DFT results

the gas-phase reaction ZrCl(NMe2)3 → ZrCl(NMe2)2 + NMe2; ωB97M(2)//PBE0-D3(BJ) (remark: not checked against measurements); bond dissociation enthalpy at 298 K 382.1 kJ/mol
gaseous [V(OiPr)4]2; ωB97M(2)//PBE0-D3(BJ) (remark: a ground state's spin is unsure); energy of the broken-symmetry singlet relative to the triplet 0.2 kJ/mol
zinc-blende InAs (F-43m), Zn on In's site, charge -1, no free-carrier scattering; r2SCAN + T-matrix and Boltzmann transport (remark: this method missed its lab check on dopants that give free carriers; the defect's scattering is probably a little low; the change in the bonds probably reaches beyond the atoms calculated; the host's gap nearly or wholly closes in this functional); threshold defect concentration (lowering the lattice thermal conductivity at 300 K by 10%) 5.6e+19 cm⁻³; threshold defect concentration (lowering the lattice thermal conductivity at 300 K by 50%) 1e+21 cm⁻³
ferroelectric orthorhombic zirconia, zirconium-site lead (Pb_{Zr}); DFT (r2SCAN); Bader charge of the Pb atom (defect charge 0) 2.23 e; Bader charge of the Pb atom (defect charge -2) 1.44 e
elementary step CH2* → CH* + H* at the Ni/Si-terminated (111) surface of NiSi; RPBE//rev-vdW-DF2; activation barrier from the adsorbed reactant 1.31 eV
perovskite polymorph of SrHfO3, (110)-oriented film under 0% biaxial strain, space group P-1; DFT (PBEsol) (remark: not checked against measurements); strain energy relative to the stress-free cell 0.5 meV per formula unit; mean in-plane stress (positive if tensile) -0.1 GPa
bare Mo(110) surface, MoO2Cl2 adsorbed on a full inhibitor layer of diethyl sulfide (bound by Et2S → C2H5S* + C2H5*; 2.6 per nm²), 1.54 nm² supercell, gas pressure 10 Pa; transition-state theory on rev-vdW-DF2//r2SCAN+rVV10 (remark: not checked against measurements; the inhibitors move aside, over an unknown barrier; with estimated vibrations); log10 of the equilibrium fractional coverage by the intact molecule, ignoring reactions (400 °C) 0.0
α-cristobalite SiO2(101) with 4.9 single silanols per nm², reaction O-H* + Ru(EtCp)(dmpd) → O-Ru(EtCp)* + Hdmpd (first ligand exchange; dmpd = 2,4-dimethylpentadienyl), 1.63 nm² cell; transition-state theory on r2SCAN+rVV10 (remark: this method missed its lab check on barriers; the products lie above the transition state); log10 of the rate constant of crossing the barrier in s⁻¹ (from the adsorbed state, 100 °C) -1.3; log10 of the rate constant of crossing the barrier in s⁻¹ (from the adsorbed state, 200 °C) 1.8; log10 of the rate constant of crossing the barrier in s⁻¹ (from the adsorbed state, 300 °C) 3.8; log10 of the rate constant of crossing the barrier in s⁻¹ (from the adsorbed state, 400 °C) 5.2
a-Al2O3 slab with 7.2 surface OH per nm², reaction O-[C3H9Si]* + Ru(EtCp)2 → O-Ru(EtCp)* + [C3H9Si]EtCp (Ru(EtCp)2 = bis(ethylcyclopentadienyl)ruthenium) at a full inhibitor layer of (dimethylamino)trimethylsilane (bound by SiMe3(NMe2) + H* → SiC3H9* + C2H7N; 2.7 per nm²), 1.11 nm² supercell; r2SCAN+rVV10 (remark: not checked against measurements; one patch of a glass that a learned potential made; the slab has a lower form); reaction energy (from the separated reactants to the adsorbed products) 3.26 eV; reaction energy (from the separated reactants to the separated products) 3.82 eV
gaseous TaCl4(OMe), name: tetrachloro(methoxo)tantalum; ωB97M-V without VV10//ωB97X-D3(BJ); dipole moment 3.97 D
near-interface N-Si2 dangling bond in the Si3N4/Si(001) system, depth in a-Si3N4 = 0.1 Å, relative to interface 2; hybrid DFT (HSE06) (remark: one site in one model; the glass itself may hold the carrier; this method missed its lab check); transition level above valence band of Si (0/-1) 0.05 eV; transition level below conduction band of Si (0/-1) 1.07 eV; transition level above valence band of amorphous Si3N4 (0/-1) 1.49 eV; transition level below conduction band of amorphous Si3N4 (0/-1) 2.95 eV
Lu2Pd2In (P4/mbm, No. 127), r2SCAN lattice parameters and atomic positions; r2SCAN + Boltzmann transport with a constant mean free path (remark: this method missed its lab check; the bands' parts of the mean Hall coefficient nearly cancel, so unequal scattering could change even its sign); apparent carrier density from the size of the mean Hall coefficient at 295 K 3.79 ×10²² cm⁻³; Hall mobility at 295 K per nm of mean free path 0.842 cm²/(V s)
amorphous In-Ga-Zn oxide (In:Ga:Zn = 1:1:2), Ga atom (with a share of the trapped electrons; neighbours O at 1.87, 1.90 and 1.93 Å; nearest metal Zn at 2.53 Å; 1.55 Å from the defect) at an O vacancy (charge 0; the missing O was bonded to 1 Ga and 2 Zn; nearest metals Ga at 1.5 Å, Zn at 1.6 Å, Zn at 1.7 Å, Zn at 3.2 Å and Ga at 3.3 Å); DFT (r2SCAN) (remark: a learned potential made the glass); gain of s electrons in the atom's sphere (relative to the same atom without the defect) 0.06
amorphous InGaZnO4 surface with OH at an areal density of 6.9 nm⁻², surface Ga atom (bonded to 5 O; 4.3 Å below the adsorbate-free surface's top heavy atom) beside intact adsorbed SiF4, at a coverage of 0.86/nm²; r2SCAN+rVV10 (remark: one small patch, and a learned potential made the glass; the surface is metastable, as it has a lower form; a bond of the surface opens); shortest bond length Ga-O 1.85 Å; longest bond length Ga-O 2.07 Å
TiN(001)/amorphous Ta2O5/TiN(001) MIM structure, heterointerface 2; LAK (remark: one small model of the interface; the same calculation in HSE06 failed its lab check); electron barrier from the Fermi level to the oxide's CBM 0.65 eV
reaction of adsorbed Al(CH3)3F with adsorbed TiF3 to give adsorbed Al(CH3)2F and adsorbed Ti(CH3)F3 on Al-terminated γ-TiAl(110); optB88-vdW//rev-vdW-DF2 (remark: the same calculation in rev-vdW-DF2 missed its lab check; a lower minimum lies just before the saddle); activation barrier from the separately adsorbed reactants 0.58 eV
amorphous mixed oxide of indium, gallium and zinc in the atomic proportions 3:1:1, In atom (bonded to 6 O at 2.13 to 2.26 Å), defect-free, melt-quenched sample 3; HSE06 on r2SCAN geometries (remark: such values missed their lab check, which had only other elements; a learned potential made the glass); quadrupole coupling C_Q of ¹¹⁵In -198 MHz
gas-phase dissociative ionization e⁻ + HfF4(py) → HfF4 + pyridine⁺ + 2 e⁻, py: pyridine; r2SCAN-D4//ωB97X-D3(BJ) (remark: not checked against measurements); thermochemical threshold energy at 0 K 9.93 eV
Si2CN4 (Aea2), Ge on C's site; DD-RSH-CAM (remark: this charge state isn't settled); distance from the Ge atom to its nearest neighbour, N (charge -1) 1.70 Å; displacement of the Ge atom from the lattice site (charge -1) 0.61 Å; distance from the Ge atom to its nearest neighbour, N (charge -2) 1.77 Å; displacement of the Ge atom from the lattice site (charge -2) 1.32 Å; distance from the Ge atom to its nearest neighbour, N (charge -4) 1.77 Å; displacement of the Ge atom from the lattice site (charge -4) 1.36 Å
LuCd2 (P6/mmm); DFT (r2SCAN) (remark: not checked against measurements; the lattice has imaginary phonons at 295 K in one or more functionals); share of the projected density of states at the Fermi level (Lu s orbitals) 3 %; share of the projected density of states at the Fermi level (Lu p orbitals) 4 %; share of the projected density of states at the Fermi level (Lu d orbitals) 69 %; share of the projected density of states at the Fermi level (Cd s orbitals) 3 %; share of the projected density of states at the Fermi level (Cd p orbitals) 19 %; share of the projected density of states at the Fermi level (Cd d orbitals) 2 %
CHCHCHCHCH adsorbed on Rh(111) with a precoverage of 4.0 CO nm⁻², surface cell area 1.01 nm²; rev-vdW-DF2 (remark: this method missed its lab check on clean surfaces); formation energy (against CH4(g) and H2(g)) 3.81 eV; change in adsorption energy from the clean surface (positive if weaker) -0.15 eV
bare TiN(100), reaction Mo(MeCp)(CO)2(NO) → Mo(MeCp)(CO)(NO)* + CO* (Mo(MeCp)(CO)2(NO) = dicarbonyl(methylcyclopentadienyl)(nitrosyl)molybdenum), 1.16 nm² cell; RPBE//r2SCAN+rVV10 (remark: not checked against measurements); reaction energy (from the separated reactants to the adsorbed products) 0.41 eV
cubic cadmium sulfide (F-43m, No. 216), cadmium-site tungsten (W_{Cd}); hybrid DFT (HSE06) (remark: spin-orbit coupling matters here, and is left out; less sure for a partly filled d or f shell); transition level above valence band (+2/+1) 1.79 eV; transition level below conduction band (+2/+1) 0.32 eV
monoclinic hafnium oxide (P2_1/c, No. 14), hafnium self-interstitial (Hf_{i}), charge +1, spin 1/2, about C1 symmetry, nucleus: Hf with 7 O at 2.11 to 2.26 Å and 1 Hf at 2.72 Å, 2.72 Å from the atom with the most spin; hybrid DFT (HSE06); net spin on the atom (in its Voronoi cell) 0.264 electrons; net s spin on the atom (in its PAW sphere) 0.004 electrons; net p spin on the atom (in its PAW sphere) 0.007 electrons; net d spin on the atom (in its PAW sphere) 0.205 electrons